Computed values

Formula  Space group  Functional  Result
Y4CoAg  F-43m, no. 216  DFT (r2SCAN)  4d orbital population per Y atom (occupied states) 2.1; Y 4d-band center vs. E_F (occupied states) -1.29 eV; 3d orbital population per Co atom (occupied states) 8.0; Co 3d-band center vs. E_F (occupied states) -1.37 eV; 4d orbital population per Ag atom (occupied states) 9.8; Ag 4d-band center vs. E_F (occupied states) -4.89 eV
Y6Pd5Zn  Cmmm, no. 65  DFT (r2SCAN)  4d orbital population per Y atom (occupied states) 2.1; Y 4d-band center vs. E_F (occupied states) -2.28 eV; 4d orbital population per Pd atom (occupied states) 9.3; Pd 4d-band center vs. E_F (occupied states) -3.39 eV; 3d orbital population per Zn atom (occupied states) 9.9; Zn 3d-band center vs. E_F (occupied states) -7.39 eV
Fe2Pd(P2O7)2  P2_1/c, no. 14  r²SCAN+U  2p orbital population per O atom (occupied states) 5.1; occupied O 2p band center relative to the valence band maximum -3.96 eV
TlAgCeCl6  P-31c, no. 163  r²SCAN+rVV10  6s orbital population per Tl atom (occupied states) 1.9; occupied Tl 6s band center relative to the valence band maximum -3.23 eV; 6p orbital population per Tl atom (occupied states) 0.7; 4d orbital population per Ag atom (occupied states) 9.9; occupied Ag 4d band center relative to the valence band maximum -1.83 eV; 5d orbital population per Ce atom (occupied states) 1.9
Ba4O3  P-43m, no. 215  r²SCAN+rVV10  5p orbital population per Ba atom (occupied states) 5.8; occupied Ba 5p band center relative to the valence band maximum -13.67 eV; 2p orbital population per O atom (occupied states) 5.3; occupied O 2p band center relative to the valence band maximum -3.53 eV
CuNiRhS4  Imma, no. 74  DFT (r2SCAN)  3d orbital population per Cu atom (occupied states) 9.6; Cu 3d-band center vs. E_F (occupied states) -2.56 eV; 3d orbital population per Ni atom (occupied states) 8.5; Ni 3d-band center vs. E_F (occupied states) -3.00 eV; 4d orbital population per Rh atom (occupied states) 7.8; Rh 4d-band center vs. E_F (occupied states) -2.93 eV
Ba7Hf(BO3)6  R-3, no. 148  DFT (r2SCAN)  5p orbital population per Ba atom (occupied states) 5.9; occupied Ba 5p band center relative to the valence band maximum -10.51 eV; 5d orbital population per Hf atom (occupied states) 1.8; occupied Hf 5d band center relative to the valence band maximum -4.07 eV; 2p orbital population per B atom (occupied states) 1.1; occupied B 2p band center relative to the valence band maximum -3.91 eV
LiEu2Ge3  Pnnm, no. 58  DFT (r2SCAN)  4p orbital population per Ge atom (occupied states) 2.9; Ge 4p-band center vs. E_F (occupied states) -2.39 eV
HfPdZnIn  F-43m, no. 216  DFT (r2SCAN)  5d orbital population per Hf atom (occupied states) 3.3; Hf 5d-band center vs. E_F (occupied states) -2.87 eV; 4d orbital population per Pd atom (occupied states) 9.2; Pd 4d-band center vs. E_F (occupied states) -4.02 eV; 3d orbital population per Zn atom (occupied states) 9.9; Zn 3d-band center vs. E_F (occupied states) -8.19 eV
silver metasilicate  P2_12_12_1, no. 19  DFT (r2SCAN)  4d orbital population per Ag atom (occupied states) 9.8; occupied Ag 4d band center relative to the valence band maximum -2.39 eV; 3p orbital population per Si atom (occupied states) 0.9; occupied Si 3p band center relative to the valence band maximum -5.83 eV; 2p orbital population per O atom (occupied states) 5.2; occupied O 2p band center relative to the valence band maximum -4.17 eV
C12H10MgO5S  C2/c, no. 15  r²SCAN+rVV10  3p orbital population per S atom (occupied states) 1.7; occupied S 3p band center relative to the valence band maximum -7.62 eV
Y3ReO8  P2_1/c, no. 14  DFT (r2SCAN)  4d orbital population per Y atom (occupied states) 1.1; occupied Y 4d band center relative to the valence band maximum -2.42 eV; 5d orbital population per Re atom (occupied states) 3.8; occupied Re 5d band center relative to the valence band maximum -5.38 eV; 2p orbital population per O atom (occupied states) 4.8; occupied O 2p band center relative to the valence band maximum -2.20 eV
Yb5Au3  I4/mcm, no. 140  DFT (r2SCAN)  5d orbital population per Yb atom (occupied states) 1.7; Yb 5d-band center vs. E_F (occupied states) -2.58 eV; 4f orbital population per Yb atom (occupied states) 13.8; Yb 4f-band center vs. E_F (occupied states) -0.34 eV; 5d orbital population per Au atom (occupied states) 9.6; Au 5d-band center vs. E_F (occupied states) -5.09 eV
Zr4InC2Se  P-6m2, no. 187  DFT (r2SCAN)  4d orbital population per Zr atom (occupied states) 2.9; Zr 4d-band center vs. E_F (occupied states) -2.85 eV; 5s orbital population per In atom (occupied states) 1.2; In 5s-band center vs. E_F (occupied states) -5.18 eV; 5p orbital population per In atom (occupied states) 2.2; In 5p-band center vs. E_F (occupied states) -2.11 eV
CoPtZnAl  F-43m, no. 216  DFT (r2SCAN)  3d orbital population per Co atom (occupied states) 8.0; Co 3d-band center vs. E_F (occupied states) -1.94 eV; 5d orbital population per Pt atom (occupied states) 9.2; Pt 5d-band center vs. E_F (occupied states) -4.19 eV; 3d orbital population per Zn atom (occupied states) 10; Zn 3d-band center vs. E_F (occupied states) -7.55 eV
Sc3CuGe3  C2/m, no. 12  DFT (r2SCAN)  3d orbital population per Sc atom (occupied states) 1.9; Sc 3d-band center vs. E_F (occupied states) -1.97 eV; 3d orbital population per Cu atom (occupied states) 9.7; Cu 3d-band center vs. E_F (occupied states) -3.92 eV; 4s orbital population per Ge atom (occupied states) 1.4; Ge 4s-band center vs. E_F (occupied states) -9.16 eV
Ba3In3Sn8  Immm, no. 71  DFT (r2SCAN)  5s orbital population per Sn atom (occupied states) 1.6; Sn 5s-band center vs. E_F (occupied states) -7.06 eV; 5p orbital population per Sn atom (occupied states) 2.7; Sn 5p-band center vs. E_F (occupied states) -2.89 eV
Ba2Ag2Br  R-3m, no. 166  r²SCAN+rVV10  5p orbital population per Ba atom (occupied states) 6.0; Ba 5p-band center vs. E_F (occupied states) -14.75 eV; 4d orbital population per Ag atom (occupied states) 9.9; Ag 4d-band center vs. E_F (occupied states) -5.10 eV; 4p orbital population per Br atom (occupied states) 5.8; Br 4p-band center vs. E_F (occupied states) -5.75 eV
YInTe2  P2/m, no. 10  r²SCAN+rVV10  5p orbital population per Te atom (occupied states) 4.6; occupied Te 5p band center relative to the valence band maximum -2.52 eV
SrAuIn3  I4mm, no. 107  DFT (r2SCAN)  5d orbital population per Au atom (occupied states) 9.6; Au 5d-band center vs. E_F (occupied states) -4.87 eV; 5s orbital population per In atom (occupied states) 1.2; In 5s-band center vs. E_F (occupied states) -5.54 eV; 5p orbital population per In atom (occupied states) 2.3; In 5p-band center vs. E_F (occupied states) -2.88 eV
C12H12ClN3O5  P-1, no. 2  r²SCAN+rVV10  2p orbital population per N atom (occupied states) 2.8; occupied N 2p band center relative to the valence band maximum -6.12 eV; 3p orbital population per Cl atom (occupied states) 5.1; occupied Cl 3p band center relative to the valence band maximum -2.28 eV
RuC3O3Br2  C2/m, no. 12  r²SCAN+rVV10  4d orbital population per Ru atom (occupied states) 6.9; occupied Ru 4d band center relative to the valence band maximum -3.19 eV; 2p orbital population per C atom (occupied states) 2.1; occupied C 2p band center relative to the valence band maximum -6.31 eV; 2p orbital population per O atom (occupied states) 4.3; occupied O 2p band center relative to the valence band maximum -6.43 eV
BaCu6As2  P4/mmm, no. 123  DFT (r2SCAN)  4p orbital population per As atom (occupied states) 4.4; As 4p-band center vs. E_F (occupied states) -3.27 eV
Hf2ZrFe3  P4/mmm  DFT (r2SCAN)  5d orbital population per Hf atom (occupied states) 3.1; Hf 5d-band center vs. E_F (occupied states) -2.25 eV; 4d orbital population per Zr atom (occupied states) 3.2; Zr 4d-band center vs. E_F (occupied states) -2.17 eV; 3d orbital population per Fe atom (occupied states) 6.9; Fe 3d-band center vs. E_F (occupied states) -1.51 eV
Ag3Au4Al  P4/mmm, no. 123  DFT (r2SCAN)  4d orbital population per Ag atom (occupied states) 9.9; Ag 4d-band center vs. E_F (occupied states) -4.60 eV; 5d orbital population per Au atom (occupied states) 9.7; Au 5d-band center vs. E_F (occupied states) -4.84 eV; 3p orbital population per Al atom (occupied states) 2.5; Al 3p-band center vs. E_F (occupied states) -5.17 eV
Ti6MoBi2  P-62m, no. 189  DFT (r2SCAN)  3d orbital population per Ti atom (occupied states) 2.9; Ti 3d-band center vs. E_F (occupied states) -1.52 eV; 4d orbital population per Mo atom (occupied states) 5.5; Mo 4d-band center vs. E_F (occupied states) -2.35 eV; 6s orbital population per Bi atom (occupied states) 1.6; Bi 6s-band center vs. E_F (occupied states) -11.98 eV
Cu2PtSe4  Imma, no. 74  DFT (r2SCAN)  3d orbital population per Cu atom (occupied states) 9.6; Cu 3d-band center vs. E_F (occupied states) -2.77 eV; 5d orbital population per Pt atom (occupied states) 8.4; Pt 5d-band center vs. E_F (occupied states) -4.18 eV; 4p orbital population per Se atom (occupied states) 4.5; Se 4p-band center vs. E_F (occupied states) -3.53 eV
YPtZn2Al  Imm2, no. 44  DFT (r2SCAN)  3p orbital population per Al atom (occupied states) 2.8; Al 3p-band center vs. E_F (occupied states) -3.42 eV
Pt5AuZn4  P4/mmm, no. 123  DFT (r2SCAN)  5d orbital population per Pt atom (occupied states) 9.3; Pt 5d-band center vs. E_F (occupied states) -3.18 eV; 5d orbital population per Au atom (occupied states) 9.7; Au 5d-band center vs. E_F (occupied states) -4.12 eV; 3d orbital population per Zn atom (occupied states) 10; Zn 3d-band center vs. E_F (occupied states) -7.33 eV
CaLa2Se4  P2/m, no. 10  r²SCAN+rVV10  5d orbital population per La atom (occupied states) 1.8; 4f orbital population per La atom (occupied states) 0.2; occupied La 4f band center relative to the valence band maximum -1.00 eV; 4p orbital population per Se atom (occupied states) 4.8; occupied Se 4p band center relative to the valence band maximum -1.54 eV
Ca2Au7Zn12  P-3  DFT (r2SCAN)  5d orbital population per Au atom (occupied states) 9.8; Au 5d-band center vs. E_F (occupied states) -5.12 eV; 3d orbital population per Zn atom (occupied states) 10; Zn 3d-band center vs. E_F (occupied states) -7.57 eV
Ba3Ag2Ga9  Immm, no. 71  DFT (r2SCAN)  5p orbital population per Ba atom (occupied states) 5.9; Ba 5p-band center vs. E_F (occupied states) -13.39 eV; 4d orbital population per Ag atom (occupied states) 9.8; Ag 4d-band center vs. E_F (occupied states) -4.85 eV; 4s orbital population per Ga atom (occupied states) 1.2; Ga 4s-band center vs. E_F (occupied states) -6.03 eV